Calculated properties

According to DFT (r2SCAN), the bound Br–vacancy pair, with the vacancy on the Ti site, in titanium silicide TiSi2 (space group Cmcm, orthorhombic) (Br coordinated by 8 Si, vacancy formation energy included, Br from HBr releasing H2, removed Ti referenced to elemental Ti) (remark: not checked against measurements) has a solution energy without ZPE correction of 7.73 eV and a dissolution energy including zero-point vibrational energy of 7.73 eV. According to DFT (r2SCAN), a Be-on-Si substitution (BeSi) in titanium silicide TiSi (space group Pnma, orthorhombic) (remark: not checked against measurements) has a dissolution energy of Be with elemental bulk Be and Si as reference states of 0.77 eV. According to PBEsol on r²SCAN geometries, an interstitial Be atom (Be_{i}) in niobium boride NbB2 (space group P6/mmm, hexagonal) (remark: not checked against measurements; it pushes an atom of B off its site) has an E_sol(Be) vs. bulk Be of 5.19 eV. According to optB86b-vdW on r²SCAN geometries, a Zr-on-Ni substitution (ZrNi) in nickel silicide Ni2Si (space group Pnma, orthorhombic) (lowest of the nonequivalent sites, elemental-reference or zero-vacancy-energy bounds for the rich limits, equilibrium with other compounds disregarded) (remark: not checked against measurements) has a solution energy of Zr under Ni-rich conditions, relative to bulk Zr of 0.82 eV and a solution energy of Zr under Si-rich conditions, relative to bulk Zr of 0.01 eV. According to PBEsol on r²SCAN geometries, Ru on N's site in Ta4N5 (space group I4/m) (the lowest of the inequivalent sites) (remark: not checked against measurements) has a defect formation energy of dissolved Ru, chemical potentials set by bulk Ru and N2 of 4.25 eV. At the PBEsol on r²SCAN geometries level, an extra Mn atom in hydrogenated amorphous silicon nitride (SiN:H) with 20% H (charge +1, Fermi level at mid-gap, mean over cells' lowest sites) (remark: not checked against measurements; the glass is a bond-switching model; charge or spin leaves the guest in some cells; an electronic state is unsure; the guest binds to a flaw of the glass in some cells; this method may prefer other sites) shows an E_sol vs. bulk Mn of 2.06 eV and a solution energy referenced to the isolated Mn atom of -2.49 eV. According to RPBE on r²SCAN geometries, a W-on-Si substitution (WSi) in nickel silicide Ni3Si (space group Pm-3m, cubic) (rich limits from the elemental reference phases or the onset of spontaneous vacancy formation, neglecting secondary compound phases) (remark: not checked against measurements) has a solution energy of W under Ni-rich conditions, relative to bulk W of -0.13 eV and a solution energy of W under Si-rich conditions, relative to bulk W of 1.58 eV. According to RPBE on r²SCAN geometries, Ca on W's site in WSi2 (space group I4/mmm) (rich limits set by the pure elements or spontaneous vacancies, ignoring other compounds) (remark: not checked against measurements; may not be converged with the cell's size) has a solution energy of Ca under W-rich conditions, relative to bulk Ca of 3.72 eV and a solution energy of Ca under Si-rich conditions, relative to bulk Ca of 2.81 eV. According to PBEsol on r²SCAN geometries, a Mg-on-Al substitution (MgAl) in NbAl3 intermetallic (space group I4/mmm, tetragonal) (lowest-energy inequivalent site) (remark: not checked against measurements) has a dissolution energy of Mg with elemental bulk Mg and Al as reference states of 0.87 eV. According to RPBE on r²SCAN geometries, K on Ti's site in Ti2AlC (space group P63/mmc) (remark: not checked against measurements) has a dissolution energy of K with elemental bulk K and Ti as reference states of 6.28 eV. According to DFT (r2SCAN), an Y-on-Si substitution (YSi) in titanium silicide Ti5Si3 (space group P63/mcm, hexagonal) (remark: not checked against measurements) has a dissolution energy of Y with elemental bulk Y and Si as reference states of 5.53 eV. At the PBEsol on r²SCAN geometries level, a Ga-on-C substitution (GaC) in molybdenum carbide MoC (space group P-6m2, hexagonal) (rich limits from the elemental reference phases or the onset of spontaneous vacancy formation, neglecting secondary compound phases) (remark: not checked against measurements) shows a solution energy of Ga under Mo-rich conditions, relative to bulk Ga of 4.40 eV and a solution energy of Ga under C-rich conditions, relative to bulk Ga of 4.85 eV. At the rev-vdW-DF2 on r²SCAN+rVV10 geometries level, one N2 molecule in a-MgSiO3 (most stable site in a single supercell, center 2.58 Å from the nearest unperturbed host atom, shortest guest–host distance d(N–Mg) = 2.44 Å) (remark: not checked against measurements; a learned potential made the glass) shows a dissolution energy (referenced to the free gas, negative if favorable) of -0.17 eV. At the RPBE on rescaled r²SCAN geometries level, an interstitial Cl atom (Cl_{i}) in tantalum nitride TaN (space group P-6m2, hexagonal) (most stable configuration, Cl on the site of a displaced N atom, 6 Ta and 4 N neighboring Cl, host N left off lattice positions, Cl from HCl with H2 evolution) (remark: not checked against measurements; the small cell strains the interstitial, raising its energy) shows a solution energy without ZPE correction of 10.02 eV and an impurity solution energy after r2SCAN zero-point correction of 10.06 eV. At the RPBE on r²SCAN geometries level, a Ca-on-W substitution (CaW) in tungsten carbide WC (space group P-6m2, hexagonal) (rich limits from the elemental reference phases or the onset of spontaneous vacancy formation, neglecting secondary compound phases) (remark: not checked against measurements; may not be converged with the cell's size) shows a solution energy of Ca under W-rich conditions, relative to bulk Ca of 5.80 eV and a solution energy of Ca under C-rich conditions, relative to bulk Ca of 5.39 eV. According to PBEsol on r²SCAN geometries, an extra Ti atom in fluorosilicate glass (SiOF) with 7% F (charge state +2, E_F at midgap, averaged over the lowest-energy site of each cell) (remark: not checked against measurements; the glass is a bond-switching model) has an E_sol vs. bulk Ti of 2.23 eV and a solution energy referenced to the isolated Ti atom of -3.59 eV. At the DD-PBE0 on r²SCAN geometries level, Rh_i in amorphous Ta2O5 (charge state +2, E_F at midgap, averaged over the lowest-energy site of each cell) (remark: not checked against measurements; a learned potential made the glass) shows a solution energy referenced to the isolated Rh atom of -3.94 eV.